Computed values

| compound | case | theory | remark | shortest I–Si bond length between adsorbate and surface [Å] | max. I-Si bond length (adsorbate) [Å] | max. Si-H bond length (adsorbate) [Å] |
|---|---|---|---|---|---|---|
| SiH2I2 on the Si-terminated tetragonal WSi2(112) surface at an initial O coverage of 12.9 atoms/nm² | supercell area of 1.24 nm² | rev-vdW-DF2 | the surface itself rearranges; it may split as it lands; may include a further rebuilding of the surface | 3.04 | 2.48 | 1.49 |